{"formula": "orthorhombic Mg2CuIn2", "sg": "Ibam", "xc": "r2SCAN", "reflectance (450 nm) [%]": 84, "reflectance (550 nm) [%]": 85, "reflectance (633 nm) [%]": 85, "reflectance (650 nm) [%]": 84}
{"formula": "hexagonal Hf3GeN2", "sg": "P63/mmc", "xc": "r2SCAN", "reflectance (450 nm) [%]": 65, "reflectance (550 nm) [%]": 69, "reflectance (633 nm) [%]": 69, "reflectance (650 nm) [%]": 69}
{"formula": "Mn2GaC", "sg": "R-3m", "xc": "r2SCAN", "reflectance (450 nm) [%]": 53, "reflectance (550 nm) [%]": 59, "reflectance (633 nm) [%]": 58, "reflectance (650 nm) [%]": 58}
{"formula": "filled skutterudite PrFe4P12", "xc": "r2SCAN", "reflectance (450 nm) [%]": 46, "reflectance (550 nm) [%]": 47, "reflectance (633 nm) [%]": 48, "reflectance (650 nm) [%]": 48}
{"formula": "monoclinic Zr3InN", "sg": "C2/m", "xc": "r2SCAN", "reflectance (450 nm) [%]": 52, "reflectance (550 nm) [%]": 54, "reflectance (633 nm) [%]": 54, "reflectance (650 nm) [%]": 54}
{"formula": "Y6Au5Sn", "sg": "Cmmm", "xc": "r2SCAN", "reflectance (450 nm) [%]": 41, "reflectance (550 nm) [%]": 45, "reflectance (633 nm) [%]": 47, "reflectance (650 nm) [%]": 47}
{"formula": "tetragonal Ni2RhSb", "sg": "P4/mmm", "xc": "r2SCAN", "reflectance (450 nm) [%]": 58, "reflectance (550 nm) [%]": 65, "reflectance (633 nm) [%]": 66, "reflectance (650 nm) [%]": 66}
{"formula": "rhombohedral Cu5Ga", "sg": "R32", "xc": "r2SCAN", "reflectance (450 nm) [%]": 60, "reflectance (550 nm) [%]": 74, "reflectance (633 nm) [%]": 83, "reflectance (650 nm) [%]": 84}
{"formula": "cubic PbS", "sg": "Pm-3m", "xc": "r2SCAN", "reflectance (450 nm) [%]": 50, "reflectance (550 nm) [%]": 43, "reflectance (633 nm) [%]": 41, "reflectance (650 nm) [%]": 40}
{"formula": "La2MgCoSn", "sg": "P4/mmm", "xc": "r2SCAN", "reflectance (450 nm) [%]": 46, "reflectance (550 nm) [%]": 48, "reflectance (633 nm) [%]": 46, "reflectance (650 nm) [%]": 47}
{"formula": "orthorhombic Zr5In2Ge2", "sg": "Cmce", "xc": "r2SCAN", "reflectance (450 nm) [%]": 47, "reflectance (550 nm) [%]": 49, "reflectance (633 nm) [%]": 49, "reflectance (650 nm) [%]": 50}
{"formula": "La2MgSi3", "sg": "Fmmm", "xc": "r2SCAN", "reflectance (450 nm) [%]": 44, "reflectance (550 nm) [%]": 44, "reflectance (633 nm) [%]": 42, "reflectance (650 nm) [%]": 43}
{"formula": "orthorhombic YZrZn3", "sg": "Cmcm", "xc": "r2SCAN", "reflectance (450 nm) [%]": 38, "reflectance (550 nm) [%]": 46, "reflectance (633 nm) [%]": 57, "reflectance (650 nm) [%]": 58}
{"formula": "HfTiB4", "sg": "Immm", "xc": "r2SCAN", "reflectance (450 nm) [%]": 49, "reflectance (550 nm) [%]": 53, "reflectance (633 nm) [%]": 55, "reflectance (650 nm) [%]": 55}
{"formula": "tetragonal Nb5Ga2Al", "sg": "I4/mcm", "xc": "r2SCAN", "reflectance (450 nm) [%]": 49, "reflectance (550 nm) [%]": 51, "reflectance (633 nm) [%]": 51, "reflectance (650 nm) [%]": 51}
{"formula": "LaYAs2", "sg": "P4/mmm", "xc": "r2SCAN+rVV10", "reflectance (450 nm) [%]": 35, "reflectance (550 nm) [%]": 33, "reflectance (633 nm) [%]": 35, "reflectance (650 nm) [%]": 35}
{"formula": "Co4Si5", "sg": "P21/m", "xc": "r2SCAN", "reflectance (450 nm) [%]": 45, "reflectance (550 nm) [%]": 46, "reflectance (633 nm) [%]": 46, "reflectance (650 nm) [%]": 46}
{"formula": "NiSnTe", "sg": "Pca21", "xc": "r2SCAN", "reflectance (450 nm) [%]": 60, "reflectance (550 nm) [%]": 60, "reflectance (633 nm) [%]": 60, "reflectance (650 nm) [%]": 60}
{"formula": "tetragonal NbAgZn6", "sg": "P4/mmm", "xc": "r2SCAN", "reflectance (450 nm) [%]": 52, "reflectance (550 nm) [%]": 52, "reflectance (633 nm) [%]": 50, "reflectance (650 nm) [%]": 50}
{"formula": "rhombohedral Ti2PS2", "sg": "R-3m", "xc": "r2SCAN+rVV10", "reflectance (450 nm) [%]": 37, "reflectance (550 nm) [%]": 35, "reflectance (633 nm) [%]": 39, "reflectance (650 nm) [%]": 39}
{"formula": "SrPd4Si2", "sg": "P42/mnm", "xc": "r2SCAN", "reflectance (450 nm) [%]": 51, "reflectance (550 nm) [%]": 57, "reflectance (633 nm) [%]": 64, "reflectance (650 nm) [%]": 64}
{"formula": "Y2NbRu2", "sg": "Immm", "xc": "r2SCAN", "reflectance (450 nm) [%]": 57, "reflectance (550 nm) [%]": 55, "reflectance (633 nm) [%]": 58, "reflectance (650 nm) [%]": 58}
{"formula": "tetragonal Ca2RhPt3Ge4", "sg": "P-4m2", "xc": "r2SCAN", "reflectance (450 nm) [%]": 46, "reflectance (550 nm) [%]": 64, "reflectance (633 nm) [%]": 60, "reflectance (650 nm) [%]": 60}
{"formula": "BaPdGeSi2", "sg": "I4mm", "xc": "r2SCAN", "reflectance (450 nm) [%]": 51, "reflectance (550 nm) [%]": 47, "reflectance (633 nm) [%]": 46, "reflectance (650 nm) [%]": 46}
{"formula": "orthorhombic Sc2PdGa", "sg": "Pmma", "xc": "r2SCAN", "reflectance (450 nm) [%]": 43, "reflectance (550 nm) [%]": 51, "reflectance (633 nm) [%]": 51, "reflectance (650 nm) [%]": 51}
{"formula": "tetragonal LaPd4P2", "sg": "P42/mnm", "xc": "r2SCAN", "reflectance (450 nm) [%]": 48, "reflectance (550 nm) [%]": 47, "reflectance (633 nm) [%]": 50, "reflectance (650 nm) [%]": 52}
{"formula": "rhombohedral Y3Rh4", "sg": "R-3", "xc": "r2SCAN", "reflectance (450 nm) [%]": 43, "reflectance (550 nm) [%]": 50, "reflectance (633 nm) [%]": 52, "reflectance (650 nm) [%]": 53}
{"formula": "monoclinic La6Pt2In", "sg": "C2/m", "xc": "r2SCAN", "reflectance (450 nm) [%]": 55, "reflectance (550 nm) [%]": 61, "reflectance (633 nm) [%]": 61, "reflectance (650 nm) [%]": 61}
{"formula": "Nb3InSn", "sg": "P21/m", "xc": "r2SCAN", "reflectance (450 nm) [%]": 50, "reflectance (550 nm) [%]": 53, "reflectance (633 nm) [%]": 52, "reflectance (650 nm) [%]": 52}
{"formula": "cubic AuGaSn", "sg": "F-43m", "xc": "r2SCAN", "reflectance (450 nm) [%]": 73, "reflectance (550 nm) [%]": 78, "reflectance (633 nm) [%]": 74, "reflectance (650 nm) [%]": 73}
{"formula": "tetragonal La5MgGa4", "sg": "P4/mmm", "xc": "r2SCAN", "reflectance (450 nm) [%]": 61, "reflectance (550 nm) [%]": 62, "reflectance (633 nm) [%]": 59, "reflectance (650 nm) [%]": 60}
{"formula": "orthorhombic Ca6In5Sn", "sg": "Cmmm", "xc": "r2SCAN", "reflectance (450 nm) [%]": 55, "reflectance (550 nm) [%]": 59, "reflectance (633 nm) [%]": 68, "reflectance (650 nm) [%]": 69}